Calculated properties

1. TaLiO2 in No. 160: r²SCAN calculated density 9.25 g/cm3, cohesive energy E_c 6.32 eV/atom